Computed values

crystal & system & functional & remark & maximum shear stress along the interlayer sliding path [MPa] \\
\hline
an antiparallel bilayer of SnS2 sliding from AbC AcB to AbC BaC stacking & under a vertical pressure of 1 GPa, sites lettered from the bottom, anions in capitals & rev-vdW-DF2 & not checked against measurements & 601 \\